Computed values

rev-vdW-DF2 run on Cu(CH3C(O)CHC(CH2)O)(acac) adsorbed on Al/Cu-terminated θ-CuAl2(101), acac: acetylacetonate (remark: some starts fell apart, so it may be short-lived) finished: q_Bader(ads) = -2.76 e, adsorption-induced work function shift Δφ for a surface area of 1.88 nm² per adsorbate = -1.04 eV, highest harmonic wavenumber of the adsorbate = 3119 cm-1
r2SCAN meta-GGA run on hexagonal MoP (P-6m2), unsupported (11-20) film with a thickness of 1.13 nm, made, 7 atomic planes, ordered array of 5.6 H adatoms per nm² on the upper surface (remark: magnetic here, unlike the bulk, perhaps spuriously; functionals differ widely on its moments) finished: maximum magnetic moment per atomic site = 1.42 μB, lowest site magnetic moment (largest moment taken as positive) = -0.03 μB, sum of local magnetic moments per 15-atom cell = 2.14 μB
r²SCAN+rVV10 run on amorphous InGaZnO4 with 6.9 OH per nm², band of the symmetric Si-Cl stretch of Cl bonded to Si (mixed with the Si-Si stretch of Si bonded to three Cl and Si; the highest in wavenumber of 3 such; one mode per cell) at the reacting site before the step O-H* + O-Si(SiCl3)Cl2* → (O)2Si(SiCl3)Cl* + HCl (earlier: Si2Cl6 binds at O-H and loses Cl as HCl; SiCl3 = trichlorosilyl), 1.2 nm² cell (remark: such values missed their lab check in r2SCAN+rVV10; one small patch, and a learned potential made the glass) finished: harmonic wavenumber = 609 cm-1, harmonic freq. (deuterated, H → D) = 613 cm-1
r2SCAN meta-GGA run on zinc-blende InP (F-43m), Cd on In's site next to Si on In's site, charge 0, atom: Si with 4 P at 2.26 to 2.30 Å, part of the defect finished: ground-state Bader charge of Si = 1.84 e
HSE06 hybrid DFT run on 3C-SiC, Ni interstitial defect, defect charge +1, spin magnetic moment 1 μB finished: nickel–silicon separation (2 closest Si atoms neighbouring Ni or its initial position) = 2.22 Å, Ni–Si bond-stretching force constant k (2 closest Si among the neighbours of Ni and of its original site) = 7.8 eV/Å², distance r(Ni–Si) to the 3rd nearest of the Si atoms adjacent to Ni or to its site before relaxation = 2.27 Å, radial force constant for the 3rd shortest Ni–Si contact (counting Si atoms neighbouring Ni or its unrelaxed site) = 5.6 eV/Å², Ni–Si distance (4th nearest Si among the neighbors of Ni and of its original site) = 2.32 Å, radial force constant for the 4th shortest Ni–Si contact (counting Si atoms neighbouring Ni or its unrelaxed site) = 5.0 eV/Å²
r2SCAN meta-GGA run on amorphous oxide with a metal composition of In:Ga:Zn = 1:4:1, O atom (bonded to 3 Ga; 3.78 Å from the defect) at an O vacancy holding one H (charge -1; as H on metal; the missing O was bonded to 2 Ga; nearest metals Ga at 1.9 Å, Ga at 2.3 Å, Zn at 2.6 Å, Ga at 2.9 Å and Zn at 3.0 Å) (remark: such values missed their lab check; a learned potential made the glass; metals trap two of the electrons, and in HSE06 such forms are almost never as stable as charge +1; the sign means little, as η is near 1) finished: C_Q (e²qQ/h) of ¹⁷O = 5.23 MHz, EFG tensor asymmetry = 0.91
RPBE run on Sn (I41/amd), white-tin-type structure, in shear on (110) along [001], other stresses relaxed (remark: the same calculation in r2SCAN missed its lab check; so low a stress is rough, and there may be a later peak; in r2SCAN an instability sets in before the peak) finished: ideal shear strength (first maximum of the true stress) = 1.30 GPa
rev-vdW-DF2 run on CH2CHCCH2 on Mo(110) with 8.0 preadsorbed O atoms per nm², cell cross-section 1.12 nm^2 (remark: this method missed its lab check on clean surfaces; the layer rearranges into a higher form than its reference, and a lower one may exist) finished: E_form using CH4 gas and H2 gas as references = 3.01 eV, weakening of adsorption relative to the clean surface (positive if weaker) = 0.99 eV
HSE06 on r²SCAN geometries run on amorphous indium gallium oxide with an atomic In:Ga ratio of 3:1, Ga atom (bonded to 5 O; 3.61 Å from the defect) at an O vacancy (charge 0; the missing O was bonded to 3 In; nearest metals In at 1.6 Å, In at 2.2 Å, In at 2.6 Å, In at 2.8 Å and Ga at 3.0 Å) (remark: such values missed their lab check; a learned potential made the glass) finished: gallium-71 quadrupolar coupling C_Q = 23.3 MHz
r²SCAN+rVV10 on r²SCAN geometries run on single interstitial Ta atom in a-Si3N4, charge state 0, averaged over the lowest-energy site in each cell (remark: not checked against measurements; a learned potential made the glass; the guest binds to a flaw of the glass in some cells; charge or spin leaves the guest in some cells) finished: formation energy in the Ta-rich limit (bulk Ta reference) = 1.38 eV, formation energy with μ_Ta set to the energy of an isolated Ta atom = -6.92 eV
RPBE//r²SCAN+rVV10 run on α-quartz SiO2(10-10) with 7.6 vicinal silanols per nm², after replacing 7.6 OH per nm² by Cl, reaction OH(surface) + HCl(g) → Cl(surface) + H2O(g), 1.31 nm^2 surface supercell (remark: not checked against measurements) finished: mean differential reaction energy over the range from zero to this coverage = 0.48 eV, interval-averaged reaction energy (coverage from 5.4/nm² to the current coverage) = 0.48 eV
rev-vdW-DF2 run on C2H2_ads on rhodium (100) finished: change in zero-point vibrational energy (ZPVE) upon adsorption = 0.06 eV, q_Bader(ads) = -0.33 e, adsorption-induced work function shift Δφ for a surface area of 1.16 nm² per adsorbate = -0.26 eV, highest harmonic wavenumber of the adsorbate = 2969 cm-1